Calculated properties

Formula & Case & Method & Remark & Ga 2p3/2 binding energy (referenced to the vacuum level of the adsorbate-free surface, calibrated to one measured line) [eV] \\
\hline
pristine (010) facet of β-phase Ga$_2$O$_3$ & surface Ga atom (bonded to 3 O, and to Cl of the adsorbate; 0.2 Å below the adsorbate-free surface's top heavy atom) beside intact adsorbed SiMe3Cl, coverage 0.73 per nm² & HSE06 ΔSCF on r²SCAN+rVV10 geometries & its lab check passed, but had no case like this; the surface is metastable, as it has a lower form; its calibration, in a metal, may not carry over; at best metastable, as a reacted form is lower & 1123.45 \\